Computed values

| Crystal | Space group | System | Method | Cleavage energy [J/m²] |
|---|---|---|---|---|
| monoclinic Sn₄GeSe₁₀ | C2/m | isolated sheet, thickness of 2 layers | r2SCAN+D3(BJ) | 0.3 |